First-principles data

| Compound | Case | Functional | Remark | Result |
|---|---|---|---|---|
| Si<sub>2</sub>H<sub>6</sub> adsorbed on (112)-oriented, Si-terminated tetragonal MoSi<sub>2</sub> after prior adsorption of 14.5 F atoms/nm² | periodic surface cell of 1.24 square nanometres | rev-vdW-DF2 | the surface itself rearranges; the layer rearranges into a lower form than its reference; may include a further rebuilding of the surface | length of the longest Si-H bond within the adsorbed species 1.53 angstrom; Si–Si bond length in the adsorbate 2.35 angstrom |
| Si/Ti-terminated Ti<sub>5</sub>Si<sub>3</sub>(0001) with adsorbed SiH<sub>3</sub>OCH(CH<sub>3</sub>)<sub>2</sub> | - | rev-vdW-DF2 | the program warned about an electronic state | length of the longest Si-H bond within the adsorbed species 1.66 angstrom |